Formula, System, Functional, Remark, Result
decomposition of an adsorbed EtCp ligand to adsorbed cyclo[C(CHCH3)CHCHCHCH] and adsorbed H on Ir(211), -, harmonic transition-state theory on rev-vdW-DF2, "this method missed its lab check on barriers; the barrier may be too low, as DFT didn't follow the whole path", "log10 of the forward rate constant in s⁻¹ (200 °C) 9.8; log10 of the forward rate constant in s⁻¹ (300 °C) 10.3; log10 of the forward rate constant in s⁻¹ (400 °C) 10.7; log10 of the backward rate constant in s⁻¹ (300 °C, per site at unit coverages) 4.8"
gas-phase dissociative ionization e⁻ + GaMeEt → GaEt + CH3⁺ + 2 e⁻, -, PBE0-D3(BJ)//ωB97X-D3(BJ), not checked against measurements, thermochemical threshold energy at 0 K 11.50 eV
Mo on W's site beside an adatom of H in free-standing monolayer 2H-WS2, -, r2SCAN+rVV10, -, most stable charge with Fermi level in mid gap 0.00 e
amorphous InGaO_x (In/Ga = 1/1), "Ga atom (bonded to 4 O; 3.05 Å from the defect) at an O vacancy (charge 0; the missing O was bonded to 1 In and 2 Ga; nearest metals Ga at 1.6 Å, In at 1.6 Å, Ga at 2.7 Å, Ga at 3.0 Å and In at 3.2 Å)", r²SCAN, not checked against measurements; a learned potential made the glass; with the core hole its sign may differ, initial-state Ga 1s binding-energy shift (relative to its element's mean in the defect-free film) -0.12 eV; initial-state Ga 1s binding-energy shift (relative to the same atom without the defect) -0.01 eV
wurtzite Al0.67Sc0.33N doped with 4.17% La on the cation sites, "stress-free, single Al30Sc16La2N48 special quasirandom structure, lowest-barrier path found without constraints for polarization reversal in 48 formula units", HSE06 on r2SCAN+rVV10 geometries, not checked against measurements, switching barrier 59.6 meV per formula unit
a-InGaZnO4 cooled at a rate of 3 × 10¹² K/s, "O atom (bonded to 1 In, 1 Ga and 2 Zn; 3.80 Å from the defect) at an O vacancy (charge 0; the missing O was bonded to 1 In, 1 Ga and 2 Zn; nearest metals Zn at 1.4 Å, Zn at 1.7 Å, In at 2.3 Å, Ga at 2.7 Å and Ga at 3.1 Å)", r²SCAN, not checked against measurements; a learned potential made the glass; includes a lasting rearrangement of the glass; with the core hole its sign may differ, initial-state O 1s binding-energy shift (relative to its element's mean in the defect-free film) -0.01 eV; initial-state O 1s binding-energy shift (relative to the same atom without the defect) 0.02 eV
gas-phase reaction [Sc(iBu)3]2 → 2 Sc(iBu)3, -, a collision-limit estimate on ωB97M(2)//PBE0-D3(BJ), not checked against measurements, log10 of an upper bound on the high-pressure rate constant in s⁻¹ (200 °C) -0.4; log10 of an upper bound on the high-pressure rate constant in s⁻¹ (300 °C) 3.4; log10 of an upper bound on the high-pressure rate constant in s⁻¹ (400 °C) 6.1
gas-phase abstraction reaction of HfCl4 with SiH3 to give HfCl3 and SiH3Cl, -, ωB97X-D3(BJ), -, Hirshfeld charge on the Hf in the first product 0.57 e; Si-Cl distance (new bond in the second product) 2.05 Å; Si-Cl Mayer bond order (new bond in the second product) 1.13; Hirshfeld charge on the Si in the second product 0.34 e